First-principles data

Crystal; System; Functional; Remark; Result
wurtzite aluminum nitride; S_N–Ti_Al, charge +1, spin 1/2, about Cs symmetry, nucleus: Al with 3 N at 1.85 to 1.86 Å and 1 S at 2.21 Å, 3.79 Å from the atom with the most spin, mean of 2 alike; HSE06; -; "²⁷Al quadrupolar coupling constant 11.9 MHz; asymmetry parameter η 0.24; spin density integrated over the atom's Voronoi cell 0.006 electrons; PAW-sphere s spin population of the atom 0.001 electrons; PAW-sphere p spin population of the atom 0.003 electrons"
alpha-aluminum oxide; Ca_Al–H_i, charge +2, spin 1, about C1 symmetry, nucleus: Al with 6 O at 1.80 to 2.12 Å, 5.85 Å from the atom with the most spin; HSE06; the sign means little, as η is near 1; "²⁷Al quadrupolar coupling constant -6.23 MHz; asymmetry parameter η 0.93"